{"compound": "LuTaO4", "space_group": "P-4m2", "method": "DFT-PBE", "computed Eg [eV]": 2.13}
{"compound": "B-type Y2O3", "method": "PBE0@PBE", "computed minimum direct band gap [eV]": 6.779, "lab value": "Y2O3 (cubic, Ia-3): band gap = 5.6 eV"}
{"compound": "HfTiO4", "space_group": "P21", "system": "-2.25% biaxial strain in the (001) plane", "method": "DFT-PBEsol", "maximum first-shell bond length around hafnium [Å]": 2.224}
{"compound": "Mg2AgCd", "space_group": "Fm-3m", "system": "at 8 GPa", "method": "DFT-PBEsol", "V/N [Å3/atom]": 17.1}
{"compound": "CsLaCl4", "space_group": "R-3m", "system": "at 6 GPa", "method": "SevenNet-0 (machine-learned potential)", "V/N [Å3/atom]": 29.0}
{"compound": "antiperovskite CdCNi3", "method": "DFT (r2SCAN)", "near-Fermi-level density of states (DOS, window half-width ≈ 0.2 eV) [states/eV per atom]": 0.793}
{"compound": "HgZnSSe", "space_group": "P3m1", "system": "under biaxial strain of +1% in the (11-20) plane", "method": "Stillinger-Weber (force field)", "strain energy [meV/atom]": 1.522, "avg. in-plane stress (+ = tension) [GPa]": 1.008}
{"compound": "Bi4O4SeTe", "space_group": "C2/m", "method": "WC", "remark": "doubtful: it includes the strain energy of another functional's geometry", "formation energy from the elements [eV/atom]": -0.96}